DFT results

model SiOCH: methylated a-SiO2, 2.8 Si-CH3 nm⁻², 1.4 OH nm⁻², reaction [C8H17O3P]H* + Ru(EtCp)2 → [C8H17O3P]Ru(EtCp)* + EtCpH (Ru(EtCp)2 = bis(ethylcyclopentadienyl)ruthenium) at a full inhibitor layer of octylphosphonic acid (bound by OctPO3H2 + OH* → PC8H18O3* + H2O; 0.7 per nm²), in-plane cell area 1.45 nm², pressure of the gas 10 Pa by transition-state theory on optB88-vdW//r²SCAN+rVV10 (remark: not checked against measurements; one patch of a glass that a learned potential made; the separated products may be too high; the slab may have a lower form; with estimated vibrations) => Arrhenius activation energy of desorption of the gaseous product (250 °C) 1.78 eV, log10 of the rate constant of desorption of the gaseous product in s⁻¹ (250 °C) 2.1